## orthorhombic Hg2Cd2MgTe5(010) surface in Imm2, orthorhombic, 9.2 Å thick
SCAN+rVV10 results
ionization potential: 5.34 eV

## InGaP2 in Cm, (010) surface, 10.0 Å film
HISS results
ionization potential: 5.95 eV

## Cs3AuGe4 in Pmmn, (100) surface, 10.7 Å film
vdW-DF3-opt1 results
ionization potential: 2.67 eV

## tetragonal TiBa2Se4(100) surface in I4/mmm, tetragonal, 12.3 Å thick
DFT-PBEsol results
remark: doubtful: the cell's symmetry or starting geometry may have kept it from a lower structure
ionization potential: 4.32 eV

## monoclinic SnHfS4 in C2/c, monoclinic, freestanding sheet, 1L
rVV10 results
ionization potential: 6.86 eV

## rhombohedral Zn5SSe3Te(11-20) surface in R3m, rhombohedral, 8.0 Å thick
DFT-HSE06 results
ionization potential: 6.11 eV

## LiScSi2O6 in C2/c, (001) surface, 7.5 Å film
DFT-PBEsol results
ionization potential: 5.94 eV

## scheelite LuPO4(001) surface, 8.2 Å thick
HLE16 results
ionization potential: 9.02 eV

## monoclinic Ge2PtSe2Te2 in C2/m, monoclinic, freestanding sheet, N = 2 layers
r²SCAN+D3(BJ) results
ionization potential: 5.45 eV

## monoclinic Zn2SrCs2S4(010) surface in C2/m, monoclinic, 8.1 Å thick
DFT-HSE06 results
ionization potential: 4.69 eV

## SnW2S4Se2, neutral antisite Sn on the Se sublattice (8-fold site) in a sheet, cell size N_atoms = 27
LAK results
remark: doubtful
ionization potential: 5.32 eV

## hexagonal PbMgSSe(11-20) surface in P-6m2, hexagonal, 7.9 Å thick
DFT-r2SCAN results
ionization potential: 5.41 eV

## monoclinic Hg3SSe2(010) surface in Cc, monoclinic, 12.8 Å thick
DFT-r2SCAN results
ionization potential: 5.57 eV

## triclinic HgTeCl in P-1, triclinic, freestanding sheet, 1L
HSE06+D3 results
ionization potential: 5.90 eV

## Y5P4Sb in R-3m, (11-20) surface, 4.0 Å film
rev-vdW-DF2 results
ionization potential: 4.42 eV

## rhombohedral ReBaF6(11-20) surface in R-3m, rhombohedral, 7.5 Å thick
DFT-PBEsol results
ionization potential: 5.52 eV